Simulation summary

| Crystal | Method | Remark | Result |
|---|---|---|---|
| Pnma BaH2(100) on Pbam PbZrO3(100) | r2SCAN+rVV10 | - | work of separation 0.90 J/m²; shortest distance across 2.11 Å; interface dipole 0.40 eV |
| Rh2Sn in contact with SiGe(110) | r2SCAN | - | interface energy -0.13 J/m² |
| Al3Sc(111) on Mg-ended KMgF3(001) (cubic perovskite structure) | r2SCAN+rVV10 with HSE06 band edges | - | electron barrier 3.95 eV |
| P63/mmc Tb(10-10) on C2/c Ba2ZnO3(001) | r2SCAN+rVV10 with HSE06 band edges | this method failed a lab check: a barrier's change between two metals on one substrate; 4f levels left out | electron barrier 0.51 eV; hole barrier 3.96 eV |